Calculated properties

TaWAl6 (space group P4/mmm) by r²SCAN -> density of states at the Fermi level 0.40 per eV per atom
Pd2PTe2 (space group P6_3/mmc) by r2SCAN+rVV10 -> occupation n_5p per Te atom 4.1, E_F-referenced center of mass of the occupied Te 5p partial DOS -3.61 eV